First-principles data

Y3Sc3CuSi2 in P-62m
functional: PET-MAD-S 1.6 (machine-learned potential)
elastic constant C44: 51.73 GPa
Poisson's ratio (Hill average): 0.298
longitudinal speed of sound in a polycrystal: 5.153 km/s
transverse speed of sound in a polycrystal: 2.764 km/s
elastic Debye temperature: 324.8 K

Re2CoAl3 in P4/mmm
functional: MACE-MPA-0 (machine-learned potential)
elastic constant C44: 130.9 GPa
Poisson's ratio (Hill average): 0.384

ordered CdS0.25Se0.5Te0.25 in R3m
functional: PBEsol
elastic constant C44: 12.93 GPa
Poisson's ratio (Hill average): 0.364
longitudinal speed of sound in a polycrystal: 3.552 km/s
transverse speed of sound in a polycrystal: 1.643 km/s
elastic Debye temperature: 180.0 K

RaTe3 in P-421m
functional: r2SCAN
elastic constant C44: 19.10 GPa
Poisson's ratio (Hill average): 0.230
longitudinal speed of sound in a polycrystal: 2.641 km/s
transverse speed of sound in a polycrystal: 1.564 km/s
elastic Debye temperature: 153.2 K

Mo2IrNiCu2Al2 in P-4m2
functional: PET-OMat-S (machine-learned potential)
remark: doubtful: it relaxed to a cell whose proportions differ from the given one's by over 8%
elastic constant C44: 74.04 GPa
Poisson's ratio (Hill average): 0.372
longitudinal speed of sound in a polycrystal: 5.186 km/s
transverse speed of sound in a polycrystal: 2.342 km/s
elastic Debye temperature: 328.8 K

LaPtGe2Si in I4mm
functional: MACE-MPA-0 (machine-learned potential)
elastic constant C44: 53.26 GPa
Poisson's ratio (Hill average): 0.311
longitudinal speed of sound in a polycrystal: 4.375 km/s
transverse speed of sound in a polycrystal: 2.293 km/s
elastic Debye temperature: 281.9 K

YHfCu in P4/nmm
functional: PBEsol
elastic constant C44: 31.97 GPa
Poisson's ratio (Hill average): 0.317
longitudinal speed of sound in a polycrystal: 3.904 km/s
transverse speed of sound in a polycrystal: 2.019 km/s
elastic Debye temperature: 242.2 K

LaSc2AlN4 in R3m
functional: PET-OMAD-S (machine-learned potential)
elastic constant C44: 76.87 GPa
Poisson's ratio (Hill average): 0.329
longitudinal speed of sound in a polycrystal: 6.969 km/s
transverse speed of sound in a polycrystal: 3.518 km/s
elastic Debye temperature: 514.8 K

Mo2PtNi in P4/mmm
functional: PBEsol
elastic constant C44: 178.9 GPa
Drude plasma energy (mean over directions): 5.902 eV
Drude plasma energy (in the basal plane): 6.039 eV
Drude plasma energy (along c): 5.616 eV
resistivity times mean free path, ρλ (mean over directions): 7.353 10⁻¹⁶ Ω m²
resistivity times mean free path, ρλ (in the basal plane): 7.202 10⁻¹⁶ Ω m²

Ba4AsTe2I in I4/mmm
functional: PET-OMAD-S (machine-learned potential)
elastic constant C44: 9.00 GPa
Poisson's ratio (Hill average): 0.274
longitudinal speed of sound in a polycrystal: 3.067 km/s
transverse speed of sound in a polycrystal: 1.710 km/s
elastic Debye temperature: 164.4 K

PoAlGaTe4 in I-4
functional: PET-MAD-S 1.6 (machine-learned potential)
elastic constant C44: 15.33 GPa
Poisson's ratio (Hill average): 0.152
longitudinal speed of sound in a polycrystal: 2.650 km/s
transverse speed of sound in a polycrystal: 1.698 km/s
elastic Debye temperature: 172.4 K

Mg2La2Sb2N in I4/mmm
functional: PET-OMAD-S (machine-learned potential)
elastic constant C44: 6.05 GPa
Poisson's ratio (Hill average): 0.351
longitudinal speed of sound in a polycrystal: 3.932 km/s
transverse speed of sound in a polycrystal: 1.884 km/s
elastic Debye temperature: 220.7 K

Mg3Ga in Pm-3m
functional: PBEsol
elastic constant C44: 26.88 GPa
Poisson's ratio (Hill average): 0.273
longitudinal speed of sound in a polycrystal: 5.095 km/s
transverse speed of sound in a polycrystal: 2.846 km/s
elastic Debye temperature: 347.3 K

Ca2PtSe in P4/mmm
functional: PET-MAD-S 1.6+D3(BJ) (machine-learned potential)
elastic constant C44: 16.84 GPa
Poisson's ratio (Hill average): 0.268
longitudinal speed of sound in a polycrystal: 3.836 km/s
transverse speed of sound in a polycrystal: 2.159 km/s
elastic Debye temperature: 245.5 K

ordered Zr0.5Ti0.5NiGe2 in P4mm
functional: MACE-MPA-0 (machine-learned potential)
elastic constant C44: 84.06 GPa
Poisson's ratio (Hill average): 0.261
longitudinal speed of sound in a polycrystal: 5.345 km/s
transverse speed of sound in a polycrystal: 3.038 km/s
elastic Debye temperature: 402.0 K

Pb2Ge3 in R-3m
functional: PET-MAD-S 1.6 (machine-learned potential)
remark: doubtful: it relaxed to a cell whose proportions differ from the given one's by over 8%
elastic constant C44: 13.50 GPa
Poisson's ratio (Hill average): 0.370
longitudinal speed of sound in a polycrystal: 2.877 km/s
transverse speed of sound in a polycrystal: 1.307 km/s
elastic Debye temperature: 141.5 K

Y3IrNi2Al3 in P-62m
functional: PET-OMat-S (machine-learned potential)
elastic constant C44: 45.99 GPa
Poisson's ratio (Hill average): 0.387
longitudinal speed of sound in a polycrystal: 4.413 km/s
transverse speed of sound in a polycrystal: 1.897 km/s
elastic Debye temperature: 240.4 K

B3Al4P3As4 in R3m
functional: PET-OMAD-S (machine-learned potential)
elastic constant C44: 46.00 GPa
Poisson's ratio (Hill average): 0.265
Vickers hardness (empirical estimate): 7.612 GPa
longitudinal speed of sound in a polycrystal: 6.665 km/s
transverse speed of sound in a polycrystal: 3.767 km/s
elastic Debye temperature: 477.8 K

ZnAg3Zr4Bi4 in I4mm
functional: PET-OMat-S (machine-learned potential)
elastic constant C44: 30.80 GPa
Poisson's ratio (Hill average): 0.324
longitudinal speed of sound in a polycrystal: 3.252 km/s
transverse speed of sound in a polycrystal: 1.659 km/s
elastic Debye temperature: 192.4 K

RbScZnBr6 in P312
functional: MACE-MPA-0 (machine-learned potential)
elastic constant C44: 4.06 GPa
Poisson's ratio (Hill average): 0.317
longitudinal speed of sound in a polycrystal: 2.423 km/s
transverse speed of sound in a polycrystal: 1.255 km/s
elastic Debye temperature: 126.2 K

Ba2SbZnN in P4/mmm
functional: PBEsol
elastic constant C44: 25.40 GPa
Poisson's ratio (Hill average): 0.254
longitudinal speed of sound in a polycrystal: 3.736 km/s
transverse speed of sound in a polycrystal: 2.145 km/s
elastic Debye temperature: 235.3 K

BaZn3Ga in I4mm
functional: PET-OMat-S (machine-learned potential)
elastic constant C44: 21.18 GPa
Poisson's ratio (Hill average): 0.312
longitudinal speed of sound in a polycrystal: 3.368 km/s
transverse speed of sound in a polycrystal: 1.761 km/s
elastic Debye temperature: 207.0 K

Na4ZnAs2 in R-3m
functional: PET-MAD-S 1.6 (machine-learned potential)
elastic constant C44: 2.42 GPa
Poisson's ratio (Hill average): 0.331
longitudinal speed of sound in a polycrystal: 3.578 km/s
transverse speed of sound in a polycrystal: 1.798 km/s
elastic Debye temperature: 201.6 K

LuTlTe2 in R-3m
functional: PET-OMAD-S (machine-learned potential)
elastic constant C44: 28.31 GPa
Poisson's ratio (Hill average): 0.284
longitudinal speed of sound in a polycrystal: 2.606 km/s
transverse speed of sound in a polycrystal: 1.432 km/s
elastic Debye temperature: 150.1 K